Crystal; Case; Method; Remark; C_Q (e²qQ/h) of ¹⁷O [MHz]
melt-quenched amorphous InGaZnO4 (quench rate 270 K/ps); "O atom (bonded to 2 In and 1 Ga; 2.74 Å from the defect) at an O vacancy holding one H (charge -1; as H on metal; the missing O was bonded to 2 In and 2 Ga; nearest metals Ga at 2.1 Å, In at 2.4 Å, Ga at 2.4 Å, In at 2.8 Å and In at 3.2 Å)"; LAK on r²SCAN geometries; "such values missed their lab check; a learned potential made the glass; it may ionize in a larger cell; metals trap two of the electrons, and in HSE06 such forms are almost never as stable as charge +1; includes a lasting rearrangement of the glass"; 4.57